Compound  Symmetry  Case  Functional  Remark  Result
MnAuS₂  P6̄m2  -  DFT-r2SCAN  the magnetic order is undecided  maximum atomic magnetic moment μ_max 3.70 Bohr magnetons; saturation magnetization 0.00 T; Fermi-level spin polarization magnitude 0.00 %
Mg₂ZnTeS₂  Cmc2₁  -  DFT-r2SCAN  -  G-modulus 21 GPa; Young's modulus E 57 GPa
Ni₃InN  P6₃/mmc  -  DFT-r2SCAN  the magnetic order is undecided  net spin moment 0.03 μ_B/atom
monoclinic zinc tungstate  -  -  DD-r2SCANH with spin-orbit coupling  -  calculated electronic band gap 5.04 eV
CdBe3S4  P21  -  DFT-HSE06  -  calculated electronic band gap 4.55 eV
Mn₂O₃ (manganese sesquioxide)  Pbcn  (3 1 0) slab  DFT-r2SCAN  -  surface formation energy 0.76 J m-2
LiHfRh₄Ga₂  P4/mmm  (1 1 1) slab  DFT-r2SCAN  -  work function Φ 3.99 eV
Mo₃Au₂N₂  P3̄m1  -  DFT-r2SCAN  -  ΔE_f -0.23 eV per atom